| Compound | Space group | Theory | Volume [Å³ per atom] |
|---|---|---|---|
| Li3MoO4(OH) | R3m | r2SCAN+rVV10 | 12 |
| CsH4IF4 | I-42m | GGA-PBE | 28 |
| VSBr | P-3m1 | r2SCAN+rVV10 | 22 |
| Hg2FeWO6 | P-1 | r2SCAN+U | 20 |
| PtSnS | Pca2_1 | r²SCAN | 19 |
| LuIr2GeSi | P4/nmm | GGA-PBE | 17 |
| GeBrCl | Pmn2_1 | rev-vdW-DF2 | 28 |
| CsLiCl2 | P4/nmm | r²SCAN | 29 |